First-principles data

Compound; Symmetry; Theory; Nb 4d PDOS at EF (states/eV/Nb atom); Ir 5d PDOS at EF (states/eV/Ir atom); Ga 4s PDOS at EF (states/eV/Ga atom); Ga 4p PDOS at EF (states/eV/Ga atom)
GaIrNb₆; Pm-3; r2SCAN; 0.91; 0.31; 0.044; 0.16